Computed values

Calculations on monoclinic ZnSi3P2 in C2, no. 5 with LAK yield a mean atomic volume of 20 Å^3/atom.
With r2SCAN+rVV10, we obtain for the (011) surface plane of orthorhombic MgSr2P2 in Cmc21, no. 36 (remark: may be polar) an E_surf of 0.9 J m-2.
Calculations on orthorhombic Pd7Se4 in P21212, no. 18 with DFT (r2SCAN) yield a ρ of 9.12 g/cc, an energy above the convex hull of competing phases of -6 meV/atom, a cohesive energy of 3.83 eV per atom and a density of states at the Fermi level of 0.44 per eV per atom. Experiment gives it a density of 9.39 g/cm³ (annealed at 405 C).
Calculations on V6SbP in F4132 with DFT (r2SCAN) yield a mean atomic volume of 13 Å^3/atom.
Calculations on orthorhombic HgCuO2 in Imma, no. 74 with r2SCAN+rVV10 yield a mean atomic volume of 14 Å^3/atom.
Calculations on BiRuTaO7 in P63mc with r2SCAN+rVV10 yield a mean atomic volume of 14 Å^3/atom.
Calculations on monoclinic W2MgO6 in C2/c, no. 15 with r2SCAN+U yield a ρ of 8.29 g/cc and an energy above the convex hull of competing phases of 107 meV/atom.
Calculations on Fe2RhPd in I4/mmm with DFT (r2SCAN) yield a ΔHf of -0.1 eV per atom.
Calculations on MnZrF8 in Cmmm with DFT (r2SCAN) yield an average voltage vs. Li down to 1.5 V of 3.23 V, a capacity for lithium uptake on discharge to 1.5 V of 360 mAh/g and a volumetric change when discharged against lithium to a 1.5 V cut-off of 17 %.
With r2SCAN+rVV10, we obtain for orthorhombic CdCeCsSe3 in Cmcm, no. 63 a magnetization M of 0.0 μB per atom.
Calculations on the (301) surface plane of tetragonal Al3MnTi4 in P4/mmm, no. 123 with DFT-PBEsol yield an E_surf of 2.0 J m-2.
Calculations on monoclinic RhReP2 in P21/m, no. 11 with r2SCAN+rVV10 yield a ΔHf of -0.6 eV per atom.
Calculations on HfSe in P63/mmc with r2SCAN+rVV10 yield a ρ of 10.97 g/cc, an energy above the convex hull of competing phases of 303 meV/atom, a cohesive energy of 5.77 eV per atom and a density of states at the Fermi level of 0.06 per eV per atom.
Calculations on Au2TiSi in Cmcm with DFT (r2SCAN) yield a magnetization M of 0.0 μB per atom.
Calculations on CaRuInGe2 in Pnma with DFT (r2SCAN) yield a ΔHf of -0.4 eV per atom.
Calculations on ZnNiFeGaO5 in P3m1 with r2SCAN+U yield a G of 56 GPa and an E-modulus of 153 GPa.
Calculations on hexagonal HfPtBa2O6 in P63/mmc, no. 194 with DFT (r2SCAN) yield a ΔHf of -2.7 eV per atom.
Calculations on Mg2Ti2Se5 in P21/m with r2SCAN+rVV10 yield a mean atomic volume of 20 Å^3/atom.
Calculations on tetragonal Rh4MoV2LiSb4 in P-42m, no. 111 (double counting: fixed, bands: pbesol, kelvin: 600) with PBEsol+DMFT at 600 K with a fixed double counting yield a magnetic-ion character at the poorer band edge in DMFT, set to 0 if gapless or if a wide band determines the gap of 0.00 %.
With DFT (r2SCAN), we obtain for orthorhombic VNbO5 in Pnma, no. 62 a magnetization M of 0.0 μB per atom.
With r2SCAN+rVV10, we obtain for orthorhombic CrAlO4F in Pnna, no. 52 a magnetization M of 0.0 μB per atom.
With DFT (r2SCAN), we obtain for monoclinic CuK3Sb2 in C2/c, no. 15 a magnetization M of 0.0 μB per atom.
With r2SCAN+U, we obtain for LuCr2Mo5O12 in R3 (remark: the magnetic order is undecided) a largest atom-resolved magnetic moment of 2.45 Bohr magnetons, a volume magnetization μ0M of 0.15 T and a FM stabilisation energy against the most favourable competing order of -156.9 meV per magnetic atom.
Calculations on the (001) surface plane of monoclinic Gd2La6O11 in Pm, no. 6 with DFT (r2SCAN) (remark: may be polar) yield an E_surf of 0.7 J m-2.